Calculated properties

r2SCAN+U shifted to the HSE06 gap predicts that MnIn(BO3)2 (P-1, No. 2) has a refractive index in the long-wavelength limit of 1.91, a high-frequency relative permittivity of 3.63, a RI at 589 nm of 1.95, a zero-frequency electronic birefringence Δn(0) of 0.229, a 589 nm birefringence of 0.270 and an Abbe coefficient of 24.
r2SCAN+SOC gives TiO2-II (Pbcn, No. 60) a spin splitting ΔE_VB of 0.00 meV, a valence-band spin-splitting strength α_v of 0.00 eV Å, a conduction-electron spin splitting of 0.00 meV and a coefficient α of the linear-in-k spin splitting in the conduction band of 0.00 eV Å.
r2SCAN+U predicts that KV2(P2O7)2 (P-1, No. 2) has a transport spin polarization of 100 %.
r2SCAN predicts that Zr2CuAl8 (P4/mmm, No. 123) has a nearest-neighbour Cu–Al distance of 2.47 angstrom, a shortest Al–Al distance of 2.75 angstrom and a nearest-neighbour Zr–Al distance of 2.85 angstrom.
r2SCAN+U gives Cs2SrV3F12 (C2/m) an average volume per atom of 16.7 Å^3/atom.
r2SCAN predicts that Hf2TaZn (P4/mmm, No. 123) has an Im ε_inter at ħω = 0.5 eV of 48, an Im ε_inter at ħω = 0.75 eV of 33, an Im ε_inter at ħω = 1 eV of 17, an Im ε_inter at ħω = 1.25 eV of 15, an Im ε_inter at ħω = 1.5 eV of 20 and an Im ε_inter at ħω = 2 eV of 19.
r2SCAN gives ordered MgHf0.5Zr0.5 (P4mm, No. 99) a free-carrier plasma energy without interband screening of 4.02 eV, a lowest of the three principal unscreened plasma energies of 3.02 eV, a position of the lowest plasmon resonance of 13.51 eV, a −ε_1/ε_2 at 633 nm of 0.19, a solar energy absorption of an opaque layer of 37 % and a T_lum (film thickness 10 nm) of 17 %.
r2SCAN+U gives UB4O8 (C2/c, No. 15) a magnetic moment per atom of 0.15 Bohr magnetons per atom.
r2SCAN predicts that antifluorite Sr2Si has a shear modulus μ of 19.8 GPa, an E of 48.9 GPa, a lateral contraction ratio ν of 0.24, a density ρ of 3.04 g/cm3, a bulk modulus of elasticity of 30.9 GPa and a universal elastic anisotropy (A_U) of 0.55.
r2SCAN+rVV10 predicts that RuBrF3 (Cmmm, No. 65) has a Néel transition temperature of 18 K, a MFA critical temperature T_c of 91 K, a Curie–Weiss θ of -143 K, an energy width of the spin-wave spectrum of 17 meV and a maximum magnon velocity of 7.9 km/s.
r2SCAN+U+rVV10 gives Fr2KCrCl6 (Fm-3m, No. 225) an average volume per atom of 30.0 Å^3/atom.
r2SCAN gives BaY2F8 (C2/m) a VB1–VB2 splitting of 0.20 eV.
r2SCAN+rVV10 gives PbC12N4H10Br2 (P-1, No. 2) a stiffness coefficient c44 of 19.2 GPa, a stiffness coefficient c55 of 4.5 GPa, a stiffness coefficient c66 of 5.7 GPa, a stiffness coefficient c14 of 1.3 GPa, a stiffness coefficient c15 of 0.0 GPa and a stiffness coefficient c16 of 0.6 GPa.
r2SCAN gives Ag3Cl3F2 (Cm) an average volume per atom of 22.6 Å^3/atom.
r2SCAN predicts that the Mössbauer signal from 121Sb nuclei in Sc2CrSbO8 (Cmmm, No. 65) has a δ(Sb) relative to InSb of 7.94 mm/s, an electric quadrupole interaction parameter eQV_zz for antimony of -4.61 mm/s, a zz component of the Sb electric-field-gradient tensor in its principal axis system of 10.5 ×10²¹ V/m² and an electric field gradient asymmetry η at the antimony nucleus of 0.57.
HSE06 predicts that ordered Mg2Sn0.5Ge0.5 (R-3m, No. 166) has a calculated electronic band gap of 0.27 eV.